Calculated properties

Pt4NiAu in P4/mmm, (101) surface, 10.7 Å film; WC; average DOS within approximately ±0.2 eV of the Fermi level 1.389 states/eV per atom; electron spin polarization in an energy window around EF -33.46 %; largest on-site spin moment 0.953 μ_B
TaNb6Ru7 (110) surface in C2/m, No. 12, 8.5 Å thick film; r2SCAN; average DOS within approximately ±0.2 eV of the Fermi level 0.748 states/eV per atom
LaIrGe2Si (100) surface in I4mm, No. 107, 4.4 Å thick film; HSE06; average DOS within approximately ±0.2 eV of the Fermi level 0.547 states/eV per atom
VIr3In2 (110) surface in P4/mmm, No. 123, 6.2 Å thick film; r2SCAN; average DOS within approximately ±0.2 eV of the Fermi level 0.910 states/eV per atom
AgAuCuSn, (010)-oriented film, with a thickness of about 9 Å, orientation given in the ordered crystal's own axes; PBEsol; average DOS within approximately ±0.2 eV of the Fermi level 0.320 states/eV per atom
LaCoNiP2 (100) surface in I-4m2, No. 119, 7.6 Å thick film; r2SCAN+rVV10; average DOS within approximately ±0.2 eV of the Fermi level 0.537 states/eV per atom; electron spin polarization in an energy window around EF 16.13 %; largest on-site spin moment 1.022 μ_B
In5N4P in R3m; OFR2; average DOS within approximately ±0.2 eV of the Fermi level 0.064 states/eV per atom
Cu3Sn in Pm-3m, No. 221; r2SCAN+SOC; average DOS within approximately ±0.2 eV of the Fermi level 0.266 states/eV per atom; average electron speed at the Fermi level 11.27 10⁵ m/s
Sc5SiTe4 in I4/m, No. 87; r2SCAN; average DOS within approximately ±0.2 eV of the Fermi level 0.593 states/eV per atom
CaRuP, (100)-oriented film, around 12 Å in thickness, indices relative to the ordered structure's axes, outermost Ca exchanged for Sr; HSE12; average DOS within approximately ±0.2 eV of the Fermi level 0.451 states/eV per atom
TiNbGe (100) surface in I4/mmm, No. 139, 11.2 Å thick film; vdW-DF2; average DOS within approximately ±0.2 eV of the Fermi level 0.974 states/eV per atom
nickel carbide (11-20) surface in P6322, No. 182, 11.3 Å thick film; r2SCAN+rVV10; average DOS within approximately ±0.2 eV of the Fermi level 0.662 states/eV per atom
SrLaPd2As2 in P-3m1, No. 164; PBEsol; average DOS within approximately ±0.2 eV of the Fermi level 0.268 states/eV per atom; shear modulus (VRH average) 34.77 GPa; E_VRH 91.74 GPa; single-crystal elastic constant C11 163.8 GPa; single-crystal elastic constant C12 102.9 GPa; single-crystal elastic constant C13 41.37 GPa
Ta2PtPd4 in C2/m, No. 12; PBEsol; average DOS within approximately ±0.2 eV of the Fermi level 0.528 states/eV per atom
HfTi2Sb (001) surface in Cmcm, No. 63, 7.8 Å thick film; MS-PBEl; average DOS within approximately ±0.2 eV of the Fermi level 1.254 states/eV per atom
ScNb2B4 (010) surface in Immm, No. 71, 8.4 Å thick film; r2SCAN; average DOS within approximately ±0.2 eV of the Fermi level 0.602 states/eV per atom
Fe2PdNi6, (001)-oriented film, around 7 Å in thickness, indices relative to the ordered structure's axes, outermost Ni exchanged for Pt; HSE06 (remark: doubtful: the cells may be in different spin or electronic states, so their differences needn't come from the stated change); average DOS within approximately ±0.2 eV of the Fermi level 0.239 states/eV per atom; electron spin polarization in an energy window around EF -5.16 %; largest on-site spin moment 3.440 μ_B
La3ZnIn2 (110) surface in P4/mmm, No. 123, 10.6 Å thick film; r2SCAN+rVV10+SOC; average DOS within approximately ±0.2 eV of the Fermi level 0.744 states/eV per atom
CoPt2Ni4, (100)-oriented film, around 8 Å in thickness, indices relative to the ordered structure's axes, outermost Pt exchanged for Au; PBEsol; average DOS within approximately ±0.2 eV of the Fermi level 1.495 states/eV per atom; electron spin polarization in an energy window around EF -73.52 %; largest on-site spin moment 1.860 μ_B
Sc4AuGa3 in P4/mmm, (110) surface, 7.1 Å film; r2SCAN (remark: doubtful); average DOS within approximately ±0.2 eV of the Fermi level 0.856 states/eV per atom
Hf2MnRh in Fm-3m, No. 225; PBEsol+SOC; average DOS within approximately ±0.2 eV of the Fermi level 0.405 states/eV per atom
VCoGe (010) surface in Pnma, No. 62, 5.5 Å thick film; PBEsol; average DOS within approximately ±0.2 eV of the Fermi level 1.173 states/eV per atom; electron spin polarization in an energy window around EF -13.74 %; largest on-site spin moment 0.617 μ_B
La4YGa5 (101) surface in P4/mmm, No. 123, 3.6 Å thick film; LDA; average DOS within approximately ±0.2 eV of the Fermi level 1.326 states/eV per atom
Ti2NbIn (110) surface in P4/mmm, No. 123, 7.1 Å thick film; HSE06; average DOS within approximately ±0.2 eV of the Fermi level 0.913 states/eV per atom
Ta4Al2CN (11-20) surface in P-3m1, No. 164, 6.0 Å thick film; r2SCAN+SOC; average DOS within approximately ±0.2 eV of the Fermi level 0.584 states/eV per atom
U2CrN3 in Immm, No. 71; TM (remark: doubtful); average DOS within approximately ±0.2 eV of the Fermi level 0.929 states/eV per atom; electron spin polarization in an energy window around EF 34.39 %; largest on-site spin moment 1.334 μ_B
TaWMo in Fmm2, No. 42; PBEsol; average DOS within approximately ±0.2 eV of the Fermi level 0.478 states/eV per atom; average electron speed at the Fermi level 7.657 10⁵ m/s
Ti2IrSi2 in C2/m, No. 12; PBEsol; average DOS within approximately ±0.2 eV of the Fermi level 0.672 states/eV per atom; shear modulus (VRH average) 87.74 GPa; E_VRH 226.6 GPa; Poisson's ratio (Voigt–Reuss–Hill average) 0.291; polycrystalline longitudinal sound velocity 6.197 km s⁻¹; isotropic aggregate VS 3.361 km s⁻¹
Mg3YCu3, (0001) film, about 9 Å thick (on the ordered crystal's own axes), with Li for the outermost Mg; r2SCAN; average DOS within approximately ±0.2 eV of the Fermi level 0.523 states/eV per atom
TiAl2 (100) surface in Pmmn, No. 59, 4.6 Å thick film; r2SCAN+rVV10; average DOS within approximately ±0.2 eV of the Fermi level 1.061 states/eV per atom
TiPdAl in P63/mmc; HSE06; average DOS within approximately ±0.2 eV of the Fermi level 0.544 states/eV per atom
TiGa2 (001) surface in I41/amd, No. 141, 12.1 Å thick film; PBEsol; average DOS within approximately ±0.2 eV of the Fermi level 0.418 states/eV per atom